Simulation summary

- orthorhombic Nb2Ta3Ti (#65): DFT-r2SCAN states at Fermi level with spin-orbit coupling 1.35 per eV per atom, cohesive energy with spin-orbit coupling 6.62 eV/atom
- triclinic ClHoO5Te2 (#2): r2SCAN+rVV10 nearest neighbours (Te–O) 1.86 Å, nearest neighbours (Ho–O) 2.25 Å, nearest neighbours (Ho–Cl) 2.91 Å, nearest neighbours (Te–Cl) 2.95 Å
- tetragonal IrMg2Zn6 (#136): DFT-r2SCAN colour CIELAB (L*) 85, colour CIELAB (a*) 2, colour CIELAB (b*) 7, colour CIELAB (C*) 7
- triclinic C7H8N2O4S (#2): r2SCAN+rVV10 elastic constant (C44) 4.8 GPa, elastic constant (C55) 9.3 GPa, elastic constant (C66) 6.8 GPa, elastic constant (C14) -1.5 GPa, elastic constant (C15) -1.6 GPa, elastic constant (C16) -2.2 GPa
- BaPbHgO2Br2 (Cm): r2SCAN+rVV10 shear modulus 16.5 GPa, Young's modulus 43.3 GPa, Poisson ratio 0.31, density 7.13 g/cm³, hydrostatic bulk modulus 37.6 GPa, universal anisotropy index 0.52
- trigonal AgRhS2 (#156): DFT-HSE06 theoretical least direct gap 1.84 eV, theoretical band gap with spin-orbit coupling 1.50 eV
- cubic Cu4InYb (#216): DFT-r2SCAN electrons per atom (filled shells, Yb 5d) 2.4, band centre from the Fermi level (filled shells, Yb 5d) -3.55 eV, electrons per atom (filled shells, Yb 4f) 13.7, band centre from the Fermi level (filled shells, Yb 4f) -0.36 eV, electrons per atom (filled shells, Cu 3d) 9.7, band centre from the Fermi level (filled shells, Cu 3d) -3.10 eV
- monoclinic Bi2MoO10Te2 (#15): r2SCAN+rVV10 hole density of states mass 2.2 m_e, effective density of valence states at 300 K 7.9e+19 per cm³, distance to the next valence band 0.10 eV